First-principles data

Ba3 Li4 N6 Si2 in C2/m; DD-r2SCANH with spin-orbit coupling; energy by which the lowest direct gap exceeds the band gap with the DD-r2SCANH functional: 0.05 eV
Al2 N4 Si1 Zn1 in Pmc2_1; DD-r2SCANH with spin-orbit coupling; energy by which the lowest direct gap exceeds the band gap with the DD-r2SCANH functional: 0.20 eV